DFT results

Within GGA-PBEsol, CoMn₂Ni₁₂Pt (I4/mmm) is found to have a magnetic moment of 1.0 μ_B/atom.
MnPtSb (F-43m) was studied in r²SCAN, where its magnetic moment equals 1.4 μ_B/atom. In the lab, it shows a saturation moment per atom of 1.33 μB (C1_b half-Heusler).
Within r2SCAN+rVV10, a 2D form of Cr₂Se₆SiSn is found to have a magnetic moment of 0.6 μ_B/atom.
Within GGA-PBEsol, BaFe2OS2 (Pmmn) is found to have a magnetic moment of 1.3 μ_B/atom.